DFT results

Compound; System; Functional; Remark; Result
wurtzite-phase Al₀.₆₇Sc₀.₃₃N(0001) layer between two molybdenum (110) contacts held at the same potential; 8 cation planes thick, ordered alloy with zigzag chains of the rarer cation, bcc Mo strained to fit the film, single domain, with 1/3 F added for each outermost cation at its top interface, at the bottom electrode; r²SCAN+rVV10; "this method missed its lab check; an interface reacted; includes any change in the interface's bonding"; "Φn(P away from electrode) − Φn(P toward electrode) -0.38 eV; effective charge-screening length l_eff -0.015 Å"
capacitor at V = 0 (film: wurtzite Al₀.₇₅Y₀.₂₅N (0001), both electrodes: ZrN (111) with N termination); single-domain film of 8 cation layers, zigzag-chain ordering of the minority cation, NaCl-type ZrN coherently strained to the film; LDA on r²SCAN+rVV10 geometries; "the same calculation in r2SCAN+rVV10 missed its lab check; an electrode reconstructed; an interface reacted; includes any change in the interface's bonding"; Φn(P away from electrode) − Φn(P toward electrode) 0.75 eV
ferroelectric Pca2_1 Hf₀.₅Zr₀.₅O₂(001) film sandwiched between Ti-terminated TiN(111) electrodes under short-circuit conditions; 8 cation planes thick, ordered alloy, rock-salt TiN strained to fit the film, single domain, polarization counted from cubic fluorite, with Al in place of all the outermost cations and 1/2 O removed for each outermost cation at its top interface, at the top electrode; PBEsol on r²SCAN+rVV10 geometries; "the same calculation in r2SCAN+rVV10 missed its lab check; an interface reacted; includes any change in the interface's bonding"; Φn(P away from electrode) − Φn(P toward electrode) 0.88 eV
a shorted capacitor of polar (Pca21) ZrO2 (001) between Mo(110) electrodes; 8 cation planes thick, bcc Mo strained to fit the film, abrupt single-domain model, polarization counted from cubic fluorite, with 1/2 O removed and 1/2 F added for each outermost cation at its top interface, at the top electrode; PBEsol with a finer k-mesh on r²SCAN+rVV10 geometries; "the same calculation in r2SCAN+rVV10 missed its lab check; includes any change in the interface's bonding"; Φn(P away from electrode) − Φn(P toward electrode) -0.20 eV
(111)-oriented polar orthorhombic Hf₀.₅Zr₀.₅O₂ (space group Pca2_1) between short-circuited (0001)-oriented ruthenium electrodes; 6 cation planes thick, ordered alloy, hcp Ru strained to fit the film, single domain, polarization counted from cubic fluorite, with Ga in place of all the outermost cations and 1/2 O removed for each outermost cation at its top interface, at the bottom electrode; LDA on r²SCAN+rVV10 geometries; "the same calculation in r2SCAN+rVV10 missed its lab check; an interface reacted; includes any change in the interface's bonding"; Φn(P away from electrode) − Φn(P toward electrode) -0.15 eV
ferroelectric Pca2_1 Hf₀.₅Zr₀.₅O₂(001) film sandwiched between Ta-terminated TaN(111) electrodes under short-circuit conditions; 8 cation layers, ordered alloy, rock-salt TaN strained to match the film, abrupt interfaces, single domain, polarization referenced to cubic fluorite; spin-polarized r²SCAN+rVV10 on geometries relaxed without spin; "the same calculation in r2SCAN+rVV10 missed its lab check; an electrode reconstructed; includes any change in the interface's bonding"; Φn(P away from electrode) − Φn(P toward electrode) -0.81 eV
MFM capacitor at 0 V (ferroelectric: Pca21 Hf₀.₅Zr₀.₅O₂ (111), both electrodes: Ir (111)); 6 cation planes thick, ordered alloy, fcc Ir strained to fit the film, abrupt single-domain model, polarization counted from cubic fluorite, with 1/2 H added for each outermost cation at its top interface, at the top electrode; PBEsol with a finer k-mesh on r²SCAN+rVV10 geometries; "the same calculation in r2SCAN+rVV10 missed its lab check; includes any change in the interface's bonding"; Φn(P away from electrode) − Φn(P toward electrode) 0.16 eV
polar o-phase (Pca21) Hf₀.₅Zr₀.₅O₂ (001) layer between two grounded Si-terminated CoSi₂ (001) contacts; 8 cation planes thick, ordered alloy, fluorite-type CoSi2 strained to fit the film, abrupt single-domain model, polarization counted from cubic fluorite, with 1/2 O removed and 1/2 F added for each outermost cation at its top interface, at the bottom electrode; PBEsol with a finer k-mesh on r²SCAN+rVV10 geometries; "the same calculation in r2SCAN+rVV10 missed its lab check; the electrode is strained by up to 5.1%; includes any change in the interface's bonding"; Φn(P away from electrode) − Φn(P toward electrode) 0.07 eV
wurtzite-phase Al₀.₆₇Sc₀.₃₃N(0001) layer between two platinum (111) contacts held at the same potential; 8 cation planes thick, ordered alloy with zigzag chains of the rarer cation, fcc Pt strained to fit the film, single domain, with 1/3 O added for each outermost cation at its top interface, at the bottom electrode; PBEsol with a finer k-mesh on r²SCAN+rVV10 geometries; "the same calculation in r2SCAN+rVV10 missed its lab check; an interface reacted; includes any change in the interface's bonding"; Φn(P away from electrode) − Φn(P toward electrode) -0.54 eV
capacitor at V = 0 (film: wurtzite Al₀.₆₇Sc₀.₃₃N (0001), both electrodes: TiN (111) with Ti termination); 8 cation planes thick, ordered alloy with zigzag chains of the rarer cation, rock-salt TiN strained to fit the film, abrupt single-domain model, with Sc in place of all the outermost cations at its top interface, at the bottom electrode; PBEsol with a finer k-mesh on r²SCAN+rVV10 geometries; "the same calculation in r2SCAN+rVV10 missed its lab check; the electrode is strained by up to 5.6%; carriers spilled into the film in r2SCAN+rVV10, so barriers and fields reflect a pinned band edge, not the interface; includes any change in the interface's bonding"; Φn(P away from electrode) − Φn(P toward electrode) -1.25 eV
a shorted capacitor of polar (Pca21) ZrO2 (001) between Ti-ended TiN(111) electrodes; 8 cation planes thick, rock-salt TiN strained to fit the film, abrupt single-domain model, polarization counted from cubic fluorite, with 1/2 O removed and 1/2 F added for each outermost cation at its top interface, at the bottom electrode; TASK on r²SCAN+rVV10 geometries; "the same calculation in r2SCAN+rVV10 missed its lab check; a band edge is near the Fermi level in r2SCAN+rVV10, so carriers may spill into the film; electrons in the film probably pin an interface's barrier; includes any change in the interface's bonding"; Φn(P away from electrode) − Φn(P toward electrode) 0.90 eV
a shorted capacitor of polar (Pca21) Hf0.5Zr0.5O2 (001) between V-ended VN(111) electrodes; 8 cation planes thick, ordered alloy, rock-salt VN strained to fit the film, abrupt single-domain model, polarization counted from cubic fluorite; r²SCAN+rVV10; "this method missed its lab check; includes any change in the interface's bonding"; "Φn(P away from electrode) − Φn(P toward electrode) -0.48 eV; effective charge-screening length l_eff -0.035 Å"